Calculated properties

PET-MAD-S 1.6 (machine-learned potential) gives Ga5N2PBi2 [R3m, rhombohedral] an E_f of 0.0 eV atom⁻¹.